DFT results

Compound	Case	Functional	Remark	Result
distorted cubic TaN(100) without adsorbates	surface Ta atom (bonded to 5 N, and to O of the adsorbate; 0.6 Å below the adsorbate-free surface's top heavy atom; one of 2 alike) beside intact adsorbed EtCOOH, at a coverage of 0.65/nm²	r²SCAN ΔSCF on r²SCAN+rVV10 geometries	its lab check passed, but had no case like this; the thin slab distorts; the surface is metastable, as it has a lower form; the slab is probably too thin, so it may be 0.4 eV off; at best metastable, as a reacted form is lower	tantalum 4f7/2 core-electron binding energy shift (ΔCEBE) from the same level in the substrate -0.13 eV; Ta 4f7/2 CLS in the initial-state approximation, relative to the substrate peak -0.26 eV; relaxation contribution to the Ta 4f7/2 chemical shift with respect to the substrate peak 0.13 eV
amorphous Ta2O5 with 4.7 OH per nm²	Ta atom (in C6H18N3Ta; bonded to 3 N, and to 2 O of the surface) of the adsorbed product of the step O-H* + O-Ta(NMe2)4* → (O)2Ta(NMe2)3* + HNMe2 (earlier: Ta(NMe2)5 binds at O-H and loses NMe2 as HNMe2), coverage 0.79 per nm²	HSE06 ΔSCF on r²SCAN+rVV10 geometries	not checked against measurements; one small patch, and a learned potential made the glass; the surface is metastable, as it has a lower form; the product may have lower forms; less sure for a transition metal in a compound	Ta 4f7/2 binding energy shift with respect to the Ta atom bonded to 5 N in Ta(NMe2)5 vapour 0.95 eV
hydroxylated hexagonal La2O3(0001), with 10.0 OH per nm²	Ta atom (in Cl4Ta; bonded to 4 Cl, and to O of the surface) of the adsorbed product of the step O-H* + TaCl5 → O-TaCl4* + HCl, coverage 0.83 per nm²	r²SCAN ΔSCF on r²SCAN+rVV10 geometries	not checked against measurements; one of several forms of this termination; the surface is metastable, as it has a lower form; the product may have lower forms; a little less sure, as it converged slowly; less sure for a transition metal in a compound	ΔBE(Ta 4f7/2) vs. gas-phase TaCl5 (reference Ta bonded to 5 Cl) -2.78 eV; Ta 4f7/2 final-state shift (screening part only) vs. Ta bonded to 5 Cl in TaCl5(g) -0.94 eV
(101) face of alpha-cristobalite SiO2 carrying 4.9 hydroxyls per square nanometre as single silanols	Ta atom (in C8H24N4O3Ta; bonded to 4 N and O, and to O of the surface) of the adsorbed product of the step O-Ta(NMe2)4* + O3 → O-Ta(NMe2)3(NMeCH2-OOOH)* (earlier: Ta(NMe2)5 binds at O-H and loses NMe2 as HNMe2), at a coverage of 0.61/nm²	PBEsol ΔSCF on r²SCAN+rVV10 geometries	not checked against measurements; the product may have lower forms; less sure for a transition metal in a compound	Ta 4f7/2 binding energy shift with respect to the Ta atom bonded to 5 N in Ta(NMe2)5 vapour 1.19 eV
pristine cobalt (0001) substrate	Ta atom (bonded to 5 Cl, and to 3 Co of the surface) of intact adsorbed TaCl5, at a coverage of 1.19/nm²	r²SCAN ΔSCF on r²SCAN+rVV10 geometries	not checked against measurements; about the mean of a spin-split line; less sure for a transition metal in a compound	EB(Ta 4f7/2) + Φ(adsorbate-free surface) − EB(Ta 4f7/2 of Ta bonded to 5 Cl in gas-phase TaCl5) -4.82 eV; initial-state Ta 4f7/2 binding energy shift (vs. Ta bound to 5 Cl in gaseous TaCl5, work function of the adsorbate-free surface added) -1.29 eV; final-state (FS) term of the Ta 4f7/2 CLS (ref. Ta bound to 5 Cl in TaCl5 gas, adsorbate-free surface WF added) -3.53 eV
bare β-Si3N4(0001)	Ta atom (bonded to 4 N and H, and to N of the surface) of intact adsorbed Ta(NtBu)(NEt2)3, coverage 0.67 per nm²	PBEsol ΔSCF on r²SCAN+rVV10 geometries	not checked against measurements; the surface is metastable, as it has a lower form; less sure for a transition metal in a compound	core-level Ta 4f7/2 binding-energy shift (relative to Ta bonded to 4 N in gaseous Ta(NtBu)(NEt2)3) 1.75 eV